InSb (F-43m) at a substitutional Sc doping level of 4.5×10²⁰ cm⁻³ (In-site dopant fraction x = 3.12%) (neutral dopants in a periodic supercell, lattice constants fixed at the undoped r2SCAN+rVV10 values, without SOC) was studied in HSE06 on r2SCAN geometries (remark: not checked against measurements), where its first moment of the lowest Sc d conduction-band level above the VBM equals 1.70 eV, its Ed,min − EV for the lowest Sc d level in the conduction band equals 1.70 eV, its top of the lowest scandium d level in the conduction band relative to the valence band maximum equals 1.70 eV, its filling of the lowest scandium d level in the conduction band equals 0.0 % and its Sc site-projected fraction of the lowest Sc d-like CB state equals 47 %.